Simulation summary

r2SCAN+rVV10 predicts that the reaction AcOH* → AcOH at a full inhibitor layer of acetic acid (bound by AcOH + OH* → C2H3O2* + H2O; 3.9 per nm²) on a-Ta2O5 (4.7 OH/nm²) (1.27 nm² surface unit cell) (remark: an unconfirmed saddle; one patch of a glass that a learned potential made; the saddle may be that of another motion; the slab has a lower form) has an O–Ta separation at the saddle point for the bond that breaks of 3.40 Å and a lower bound on ν_imag of the transition state of 37 cm⁻¹.